Au6AsPO8 (space group P23, No. 195) by rSCAN (remark: doubtful) => average DOS within approximately ±0.4 eV of the Fermi level 0.228 states/eV per atom
Al3Ga3P2As4 (space group Cm, No. 8) by GFN1-xTB (tight binding) => θD^el 333.4 K